First-principles data

According to PBEsol, delta′-Ti2N in I41/amd has a density of electronic states g(E) within roughly 0.4 eV on either side of the Fermi level of 0.464 states/eV per atom.
At the r²SCAN level, β-pyrochlore CsOs₂O₆ (remark: doubtful: the average over energy may be far from the value at the Fermi level itself, and can even change the other way) shows a density of electronic states g(E) within roughly 0.4 eV on either side of the Fermi level of 0.598 states/eV per atom.
According to PBE, CoIrNi₂Si₈ in #12 has a density of electronic states g(E) within roughly 0.4 eV on either side of the Fermi level of 0.205 states/eV per atom.
At the r²SCAN level, V₂W₂MoC₃N₂ in #8 shows a density of electronic states g(E) within roughly 0.4 eV on either side of the Fermi level of 0.175 states/eV per atom.